Relaxed structures from a DFT study of F at the Σ3 (112)[1-10] symmetric tilt grain boundary in fcc Cu

They can include metastable forms and reference structures, such as a clean host or a free molecule. Learned potentials proposed many of the starting structures, and made any amorphous part.

A bicrystal and its third vector (Cu58), relaxed in r2SCAN:
{"group": "Pmc2_1", "cell": {"a": 2.528, "b": 6.193, "c": 42.476}, "sites": [["Cu", "2a", 0, 0.0056, 0.0217], ["Cu", "2a", 0, 0.0712, 0.1183], ["Cu", "2a", 0, 0.0757, 0.2193], ["Cu", "2a", 0, 0.0778, 0.3219], ["Cu", "2a", 0, 0.0808, 0.424], ["Cu", "2a", 0, 0.2551, 0.8898], ["Cu", "2a", 0, 0.2564, 0.7872], ["Cu", "2a", 0, 0.2585, 0.6836], ["Cu", "2a", 0, 0.2798, 0.5763], ["Cu", "2a", 0, 0.3713, 0.0476], ["Cu", "2a", 0, 0.409, 0.1505], ["Cu", "2a", 0, 0.4102, 0.2534], ["Cu", "2a", 0, 0.4114, 0.3569], ["Cu", "2a", 0, 0.4182, 0.4635], ["Cu", "2b", 0.5, 0.057, 0.0696], ["Cu", "2b", 0.5, 0.0743, 0.1684], ["Cu", "2b", 0.5, 0.0745, 0.4738], ["Cu", "2b", 0.5, 0.0769, 0.2705], ["Cu", "2b", 0.5, 0.079, 0.3731], ["Cu", "2b", 0.5, 0.2548, 0.9406], ["Cu", "2b", 0.5, 0.2556, 0.8386], ["Cu", "2b", 0.5, 0.2572, 0.7356], ["Cu", "2b", 0.5, 0.2623, 0.6308], ["Cu", "2b", 0.5, 0.3066, 0.9968], ["Cu", "2b", 0.5, 0.334, 0.5205], ["Cu", "2b", 0.5, 0.4027, 0.0991], ["Cu", "2b", 0.5, 0.4097, 0.2019], ["Cu", "2b", 0.5, 0.4108, 0.305], ["Cu", "2b", 0.5, 0.4122, 0.4093]]}
